DFT results

According to DFT-r2SCAN, hexagonal LaPtSi [P6$_{3}$/mmc, No. 194] has a volume per atom of 22.4 A^3/atom. At the r2SCAN+U+rVV10 level, α-Sr$_{2}$CrO$_{4}$ shows a net magnetization of 0.00 μB/atom. At the DFT-PBE level, BaHgSn [P63/mmc] shows a net magnetization of 0.00 μB/atom. At the DFT-HSE06 level, Pb2Cl3F [P2/c] shows a formation energy from the elements of -1.49 eV/atom. At the r2SCAN+rVV10 level, tetragonal Cs$_{2}$GeClF$_{5}$ [I4mm, No. 107] shows a mass per unit volume of 4.17 g/cm³, an energy above the convex hull of competing phases of 19 meV per atom and an E$_{coh}$ of 4.09 eV/atom. According to DFT-PBE, tetragonal ThSnTe [I4/mmm, No. 139] has a net magnetization of 0.00 μB/atom. At the DFT-PBE level, tetragonal Ag$_{2}$O (argentous oxide) [P4$_{2}$/mmc, No. 131] shows a formation energy from the elements of 0.02 eV/atom. In the lab, Ag2O (Pn-3m) shows a formation enthalpy of -31.1 kJ/mol (298.15 K). At the DFT-r2SCAN level, triclinic Cs$_{3}$CuO$_{3}$ [P$\bar{1}$, No. 2] (spin-unpolarized) shows a calculated smallest direct gap of 1.42 eV. At the r2SCAN+U level, monoclinic La$_{3}$FeO$_{5}$ [Pm, No. 6] shows a mass per unit volume of 5.79 g/cm³ and an energy above the convex hull of competing phases of 123 meV per atom. According to r2SCAN+rVV10, monoclinic Ga$_{2}$SO$_{2}$(SO$_{4}$)$_{2}$F$_{2}$ [C2, No. 5] has a formation energy from the elements of -1.73 eV/atom. At the r2SCAN+D4 level, YbIrH7 [P-4] shows a formation energy from the elements of -0.35 eV/atom. According to r2SCAN+U, K2Ti4F13 [Fmmm] has a volume per atom of 13.9 A^3/atom. According to DFT-r2SCAN, tetragonal La$_{3}$Re$_{2}$N$_{7}$ [I4/mmm, No. 139] has a formation energy from the elements of -1.08 eV/atom. According to r2SCAN+U+rVV10 fit to orders, monoclinic CrVBr$_{4}$ [C2/c, No. 15] (transition: Néel) has a Weiss constant from a fit to ordered spin states of -40 K, a spin-wave bandwidth from exchange constants fitted to magnetic orderings of 16 meV and a magnon velocity v$_{m}$ by energy-mapping analysis of 3.5 km s⁻¹. At the DFT-HSE06 level, LiAl(SO4)2 [P-4] shows a formation energy from the elements of -1.92 eV/atom. According to DFT-HSE06, RbYBeF6 [P21/m] has a calculated band gap of 9.86 eV. According to r2SCAN+U+rVV10, monoclinic Ti$_{3}$VO$_{6}$ [C2, No. 5] has a formation energy from the elements of -3.02 eV/atom. At the DFT-HSE06 level, chalcopyrite AgAlS2 [I-42d] shows a calculated smallest direct gap of 3.15 eV, a mass per unit volume of 3.86 g/cm³ and an energy above the convex hull of competing phases of -95 meV per atom. Measurements on AgAlS2 (I-42d) find a band gap of 3.13 eV (chalcopyrite) and a density of 3.94 g/cm³ (chalcopyrite). According to DFT-r2SCAN, LaNi4PdSb3 [Cmcm] (no spin) has a volume per atom of 18.2 A^3/atom. At the DFT-r2SCAN level, cubic ZrRhZn$_{2}$ [Fm$\bar{3}$m, No. 225] shows a mass per unit volume of 8.81 g/cm³, an energy above the convex hull of competing phases of 118 meV per atom, an E$_{coh}$ of 3.99 eV/atom and a DOS at the Fermi level of 0.38 per eV per atom. According to DFT-HSE06, tetragonal CsCuF$_{3}$ [I4/mcm, No. 140] has a largest atom-resolved magnetic moment of 0.79 μB and a μ$_{0M}$ of 0.00 T. According to DFT-r2SCAN, D022 titanium trialuminide has a net magnetization of 0.00 μB/atom. According to r2SCAN+rVV10, orthorhombic MnUO$_{4}$ (manganese monouranate) [Imma, No. 74] has a largest atom-resolved magnetic moment of 3.90 μB, a μ$_{0M}$ of 0.78 T, a magnitude of the spin polarization at the Fermi level of 100 % and a ferromagnetic stabilization energy relative to the lowest competing magnetic order of 10 meV per magnetic atom. At the DFT-PBE level, Li2FeF4 [Cmmm] shows a volume per atom of 11.4 A^3/atom.